DFT results

Si on Al's site next to Y on Al's site in alpha-Al2O3 (R-3c) (charge 0, spin 1/2, about C3 symmetry, nucleus: Al with 6 O at 1.83 to 2.01 Å, 3.39 Å from the atom with the most spin, mean of 3 alike) was studied in HSE06 (remark: this charge is never the stable one), where its ²⁷Al quadrupolar coupling constant equals 3.27 MHz, its nuclear quadrupole coupling asymmetry η equals 0.21, its Voronoi spin population of the atom equals 0.002 electrons, its s-orbital spin population in the atom's PAW sphere equals 0.001 electrons and its local p-channel spin population (PAW-sphere projection) equals 0.001 electrons.

Within DD-PBE0 on HSE06 geometries, a complex of substitutional titanium on the aluminum site and a hydrogen interstitial in aluminum nitride (AlN) (charge +1, spin 1/2, about Cs symmetry, nucleus: Al with 4 N at 1.88 to 1.90 Å, 3.21 Å from the atom with the most spin) (remark: this charge is never the stable one) is found to have a ²⁷Al quadrupolar coupling constant of -1.64 MHz and a Voronoi spin population of the atom of 0.008 electrons.

Within HSE06, Al on Si's site next to Mg on Si's site in 4H-SiC (P63mc) (4H polytype, charge 0, spin 3/2, on the hexagonal site of Si and the quasi-cubic site of Si, about Cs symmetry, nucleus: Al with 4 C at 1.96 to 1.99 Å, part of the defect, 1.96 Å from the atom with the most spin) is found to have a ²⁷Al quadrupolar coupling constant of 4.51 MHz, a nuclear quadrupole coupling asymmetry η of 0.07, a Voronoi spin population of the atom of 0.010 electrons, a s-orbital spin population in the atom's PAW sphere of -0.003 electrons, a local p-channel spin population (PAW-sphere projection) of 0.002 electrons and a d-projected spin magnetization within the atom's PAW sphere of 0.008 electrons.

Within DD-PBE0 on HSE06 geometries, a complex of substitutional aluminum on the germanium site and substitutional fluorine on the oxygen site in α-quartz germania (charge +1, spin 1/2, about C1 symmetry, nucleus: Al with 3 O at 1.68 to 1.82 Å and 1 F at 1.77 Å, part of the defect, 1.82 Å from the atom with the most spin) (remark: HSE06, which gave the structure, may spread the hole too far) is found to have a ²⁷Al quadrupolar coupling constant of -19.4 MHz and a Voronoi spin population of the atom of -0.011 electrons.